## Si2BAs (R3m)
r²SCAN results
computed band-gap energy: 0.35 eV

## intermetallic Sc<sub>2</sub>Ni<sub>2</sub>In (P4/mbm, No. 127)
r2SCAN+rVV10 results
bandwidth of hyperbolic dispersion: 0.00 eV
metric chroma (C*): 3
lightness index L*: 78
a* value: 2
b*: 2
lowest principal plasma energy: 2.77 eV

## MgIn2H2F6 (C2/m), no spin
r2SCAN+rVV10 results
formation energy: -2.35 eV per atom

## HfSnO4 (P2/c), bands: hse06, direction: fastest, kelvin: 300, field: 300, length: 50
ensemble Monte Carlo (on r2SCAN's valleys corrected by HSE06) results
peak electron drift velocity: 1.70 10⁷ cm/s
field strength at which the electron drift velocity rises to 90% of its maximum: 430 kV/cm
electron velocity roll-off from the peak field E<sub>p</sub> to 2E_p: 14 %
electron v<sub>d</sub> (300 kV/cm): 1.38 10⁷ cm/s
average electron energy at 300 kV/cm: 0.083 eV
mean electron velocity over the first 50 nm of travel (E = 300 kV/cm): 1.35 10⁷ cm/s

## titanium niobium aluminum carbide (Ti<sub>3</sub>NbAl<sub>2</sub>C<sub>2</sub>) (P3m1, No. 156)
r²SCAN results
magnetic moment per atom: 0.00 μB/atom

## lanthanum copper molybdenum oxide (La<sub>4</sub>Cu<sub>3</sub>MoO<sub>12</sub>) (P2<sub>1</sub>/m, No. 11)
Boltzmann equation in r2SCAN+U results
relative contribution of phonon coherences to the lattice thermal conductivity at 300 K (BTE, r2SCAN+U): 27.00 %
r2SCAN+U BTE mode-averaged phonon linewidth normalized by frequency at 300 K: 4.00 %

## HoZnIn5 (P4/mmm), (001) surface
r2SCAN+rVV10 results
work function φ: 4.35 eV

## platinum nickel germanide (Pt<sub>2</sub>NiGe) (Fmmm, No. 69)
r²SCAN results
modulus of rigidity (G): 62 GPa
Young's modulus of elasticity: 169 GPa

## yttrium indium oxide (Y<sub>3</sub>InO<sub>6</sub>) (R-3, No. 148)
HSE results
phonon thermal conductivity in the direction of highest conductivity at 300 K from HSE06 Boltzmann transport calculations: 12.00 W/(m·K)

## intermetallic Li<sub>6</sub>Cd<sub>3</sub>In (P2<sub>1</sub>/m, No. 11)
r²SCAN results
signed spin polarisation of the current (majority +, minority −): 0.00 %
minimum plasma energy ħω_p over all directions: 4.28 eV
maximum plasma frequency over all directions: 5.66 eV
ρ<sub>0λ</sub>: 16.0 10⁻¹⁶ Ω m²
ρλ along the best axis: 12.9 10⁻¹⁶ Ω m²
resistivity scaling figure of merit ρ<sub>0</sub> × λ (worst axis): 21.0 10⁻¹⁶ Ω m²

## tetragonal LaVO4 (I41/amd)
the Bethe-Salpeter equation for an X-ray absorption spectrum (on r2SCAN's bands) results
X-ray absorption cross section at the first maximum of the oxygen K edge from the Bethe–Salpeter equation: 1.99 Mb

## scandium zirconium nitride (Sc<sub>2</sub>ZrN<sub>3</sub>) (C2/m, No. 12)
r2SCAN, from the optical spectrum results
plasma frequency ω<sub>p</sub> of the free electrons: 5.63 eV

## InAsTe<sub>3</sub> (P2<sub>1</sub>/c, No. 14)
r²SCAN results
formation energy: -0.14 eV per atom

## Ag<sub>2</sub>InBSe<sub>4</sub> (I-4, No. 82)
r²SCAN results
κ<sub>ph</sub>,a (300 K, r2SCAN BTE): 0.58 W/(m·K)
lattice thermal conductivity along the b axis at 300 K (BTE, r2SCAN): 0.58 W/(m·K)
lattice thermal conductivity κ<sub>L</sub> in the c direction at 300 K from the phonon BTE with the r2SCAN functional: 0.45 W/(m·K)
Λ at κ<sub>cum</sub>/κ<sub>L</sub> = 0.5 (r2SCAN phonon BTE, 300 K): 3.6 nm
mean κ<sub>lat</sub> at 300 K with no phonon–isotope scattering (r2SCAN phonon BTE): 0.54 W/(m·K)
four-phonon (4ph) share of scattering among the phonons responsible for heat transport at 300 K from the Peierls–Boltzmann equation in r2SCAN: 28.5 %

## dysprosium aluminum germanide (DyAl<sub>2</sub>Ge<sub>2</sub>) (P-3m1, No. 164), interstitial oxygen atom (O<sub>i</sub>)
r²SCAN results
remark: 4f moments left out
O–host binding energy for a single guest atom: 3.37 eV
volume change on inserting one O atom: 12.4 Å3
net spin moment change of the simulation cell after inserting one oxygen atom: 0.00 Bohr magnetons

## calcium vanadium oxide (CaV<sub>3</sub>O<sub>8</sub>) (P2<sub>1</sub>/m, No. 11)
r2SCANh results
remark: the magnetic order is undecided
magnetic moment per atom: 0.08 μB/atom

## Er<sub>2</sub>Si<sub>2</sub>O<sub>7</sub> (C2/m, No. 12)
r²SCAN results
mean sound velocity (Debye average): 3.67 km/s
maximum speed of sound in any direction: 7.60 km/s
slowest speed of sound in any crystal direction: 2.56 km/s
polycrystalline acoustic impedance: 38.4 MRayl
Cahill–Watson–Pohl κ<sub>L</sub>,min at T = 300 K: 1.13 W/(m·K)

## YHfN (P-6m2)
r²SCAN results
intermediate principal plasma energy normalized to the largest: 1
α<sub>sol</sub> (flat surface): 52 %
visible light transmittance of a film 10 nm thick: 36 %
localized surface plasmon resonance quality factor −ε<sub>1</sub>/ε<sub>2</sub> at 633 nm: 0.00
reflectivity R(λ = 633 nm): 47 %
ΔR between polarizations at 633 nm: 17 points

## Cs2(O2)Br (C2/m)
rev-vdW-DF2 results
crystal density: 3.79 g/cm³
E<sub>hull</sub> (compound itself excluded from the hull): 36 meV atom⁻¹

## magnesium mercury sulfide (Mg<sub>4</sub>HgS<sub>5</sub>) (Cmc2<sub>1</sub>, No. 36), (110) facet
r²SCAN results
γ<sub>surf</sub>: 0.52 J/m2

## Ba<sub>2</sub>Zn<sub>2</sub>Sb<sub>2</sub>O (P6<sub>3</sub>/mmc, No. 194)
r²SCAN results
κ<sub>ph</sub>,a (300 K, r2SCAN BTE): 3.19 W/(m·K)
lattice thermal conductivity along the b axis at 300 K (BTE, r2SCAN): 3.19 W/(m·K)
lattice thermal conductivity κ<sub>L</sub> in the c direction at 300 K from the phonon BTE with the r2SCAN functional: 2.32 W/(m·K)
Λ at κ<sub>cum</sub>/κ<sub>L</sub> = 0.5 (r2SCAN phonon BTE, 300 K): 19.7 nm
mean κ<sub>lat</sub> at 300 K with no phonon–isotope scattering (r2SCAN phonon BTE): 2.94 W/(m·K)
four-phonon (4ph) share of scattering among the phonons responsible for heat transport at 300 K from the Peierls–Boltzmann equation in r2SCAN: 7.5 %

## potassium sodium niobium oxide (KNaNb<sub>2</sub>O<sub>6</sub>) (Pm, No. 6)
r²SCAN results
computed minimum vertical gap between the valence and conduction bands: 2.79 eV

## DyTiSbO<sub>6</sub> (P312, No. 149)
r2SCAN+rVV10 results
formation energy: -2.91 eV per atom

## Mg<sub>3</sub>NF<sub>3</sub> (Pm-3m, No. 221), temperature: 300, grain: 20
GGA-PBEsol results
phonon thermal conductivity κ<sub>ph</sub> in the best heat-conducting direction at 300 K (Boltzmann transport, PBEsol functional): 16.74 W/(m·K)
PBEsol-BTE mean phonon thermal conductivity at 300 K neglecting phonon-isotope scattering: 17.15 W/(m·K)
4ph share of the total scattering rate of heat-carrying phonons in a PBEsol phonon BTE calculation at 300 K: 17.9 %
phonon mean free path at 50% cumulative lattice thermal conductivity at 300 K (BTE, PBEsol): 30.6 nm
phonon thermal conductivity in the a direction at 300 K from the BTE with PBEsol force constants: 16.74 W/(m·K)
PBEsol phonon thermal conductivity in the b direction at 300 K from Boltzmann transport theory: 16.74 W/(m·K)

## YAgTe2 (P-421m)
r²SCAN results
magnetic moment per atom: 0.00 μB/atom

## magnesium chromium vanadium oxide (MgCrVO<sub>4</sub>) (Imma, No. 74)
r2SCAN+U results
formation energy: -2.65 eV per atom

## intermetallic TaAl<sub>2</sub> (I4<sub>1</sub>/amd, No. 141)
r²SCAN results
magnetic moment per atom: 0.00 μB/atom

## titanium niobium nitride (Ti<sub>7</sub>NbN<sub>8</sub>) (Fm-3m, No. 225)
r2SCAN+rVV10 results
modulus of rigidity (G): 200 GPa
Young's modulus of elasticity: 492 GPa

## Sc<sub>2</sub>GeO<sub>5</sub> (P2<sub>1</sub>/c, No. 14)
r²SCAN results
κ<sub>ph</sub>,a (300 K, r2SCAN BTE): 1.95 W/(m·K)
lattice thermal conductivity along the b axis at 300 K (BTE, r2SCAN): 2.19 W/(m·K)
lattice thermal conductivity κ<sub>L</sub> in the c direction at 300 K from the phonon BTE with the r2SCAN functional: 2.22 W/(m·K)
Λ at κ<sub>cum</sub>/κ<sub>L</sub> = 0.5 (r2SCAN phonon BTE, 300 K): 7.0 nm
mean κ<sub>lat</sub> at 300 K with no phonon–isotope scattering (r2SCAN phonon BTE): 2.12 W/(m·K)
four-phonon (4ph) share of scattering among the phonons responsible for heat transport at 300 K from the Peierls–Boltzmann equation in r2SCAN: 17.1 %

## CdZnSi<sub>2</sub>P<sub>4</sub> (I-4, No. 82)
PBEsol, with the gap widened to HSE06's results
ion-clamped dielectric constant (E<sub>g</sub> increased to the HSE06 value): 9.6
ε<sub>static</sub> (E<sub>g</sub> widened to the HSE06 value): 11.7

## calcium magnesium sulfide (CaMgS<sub>2</sub>) (R-3m, No. 166)
Boltzmann equation in r2SCAN+rVV10 results
Wigner coherence term as a fraction of the total lattice thermal conductivity at 300 K (r2SCAN, Boltzmann transport): 2.28 %
r2SCAN Boltzmann-transport lattice thermal conductivity anisotropy (highest/lowest direction) at 300 K: 1.17
lowest directional κ<sub>L</sub> at 300 K (r2SCAN, phonon BTE): 10.32 W/(m·K)
r2SCAN BTE mode-averaged phonon linewidth normalized by frequency at 300 K: 1.19 %
r²SCAN+rVV10 κ<sub>l</sub>,avg at T = 300 K: 10.9 W/(m·K)

## Sc2Sn2O7 (P21/c)
r²SCAN results
modulus of rigidity (G): 51 GPa
Young's modulus of elasticity: 135 GPa